Q: What does PBEsol give for wurtzite magnesium selenide?
A: The single-crystal elastic constant C33 is 68.28 GPa, the single-crystal elastic constant C44 is 13.75 GPa, the polycrystalline Poisson's ratio ν (Hill average) is 0.363, the aggregate compressional wave velocity V_P is 4.530 km s⁻¹, the transverse elastic wave velocity in the polycrystal is 2.103 km s⁻¹ and the Θ_D (elastic) is 237.5 K.